H at an interstitial site in amorphous Sn-Zn oxide (Sn:Zn = 1:2 at. ratio) by HSE06 + transition-state theory with r²SCAN prefactors (remark: a learned potential made the glass; the activation energy is too high, to judge by measurements on In-Ga-Zn oxides) → standard deviation over samples of the activation energy of the defect's diffusivity (charge +1, 100 to 400 °C) 0.08 eV